Computed values

C6H5N3O3 (P21/c) by r2SCAN+rVV10 -> energy of formation -0.09 eV/atom
TiNiRuRh (Pmmm) by r2SCAN meta-GGA -> nearest neighbours (Ni–Rh) 2.61 Å, nearest neighbours (Ti–Ru) 2.61 Å
VCrRu (Amm2) by r2SCAN + SOC -> magnetic anisotropy constant 0.26 MJ/m³, magnetic anisotropy energy 0.032 meV per magnetic atom, magnetic anisotropy field 2.1 T, magnetic hardness parameter 1.83, bound on the energy product 20 kJ/m³, spin magnetisation 0.31 T
YAgOTe (P4/nmm) by r2SCAN meta-GGA -> mean Bader charge (Ag) 0.17 e, mean Bader charge (Y) 2.14 e, mean Bader charge (O) -1.44 e, mean Bader charge (Te) -0.87 e
V6CrSi (Pm-3) by r2SCAN meta-GGA -> mean spins within spheres (Cr) 1.75 μB
Cs4Ta2S11 (Pca21) by r2SCAN+rVV10 -> mean Bader basin volume (Cs) 37.5 Å³, mean Bader basin volume (Ta) 12.0 Å³, mean Bader basin volume (S) 29.8 Å³
Co2WGa (P4/mmm) by r2SCAN meta-GGA -> mean Bader basin volume (Co) 11.8 Å³, mean Bader basin volume (W) 14.6 Å³, mean Bader basin volume (Ga) 11.8 Å³
Hg3SnH4 (P-1) by r2SCAN meta-GGA -> unscreened plasma energy of free electrons 5.63 eV, least unscreened plasma energy over polarisations 4.85 eV, lowest plasmon 8.08 eV, plasmonic quality −ε1/ε2 at 633 nm 1.7, sunlight absorbed by an opaque piece 29 %, daylight through a 10 nm film 52 %
RhCuSn4 (I41/amd) by r2SCAN meta-GGA -> interband ε2 (0.5 eV) 66, interband ε2 (0.75 eV) 41, interband ε2 (1 eV) 36, interband ε2 (1.25 eV) 31, interband ε2 (1.5 eV) 33, interband ε2 (2 eV) 32
C11H14N3O5P (P-1) by HSE06 hybrid DFT -> calculated band gap 5.14 eV
Mo3As7 (Im-3m) by r2SCAN meta-GGA -> permittivity at 633 nm (ε1) 24, permittivity at 633 nm (ε2) 13
Sr2NbN3 (C2/c) by r2SCAN meta-GGA -> distance to the next valence band 0.06 eV
Sc2Zr5O13 (R3) by r2SCAN meta-GGA -> electron mass (in the ab plane) 4.6 m_e, electron mass (along c) 4.8 m_e
Nb3Sb2Te5 (I-43m) by r2SCAN meta-GGA -> bulk over shear modulus 1.40, longitudinal sound speed 4.91 km/s, transverse sound speed 2.97 km/s, mean sound speed 3.28 km/s, Debye temperature 338 K, minimum lattice thermal conductivity 0.72 W/(m K)
PbCd2O4 (Pbam) by r2SCAN shifted to the HSE06 gap -> refractive index at long wavelengths 2.28, electronic permittivity 5.22, refractive index at 589 nm 2.57, birefringence at long wavelengths 0.037, birefringence at 589 nm 0.121, onset of direct absorption at 1 per μm 1.90 eV
Ba2BrF3 (P-3m1) by r2SCAN meta-GGA -> energy above hull 33 meV/atom, cohesive energy 5.12 eV/atom, density 5.18 g/cm³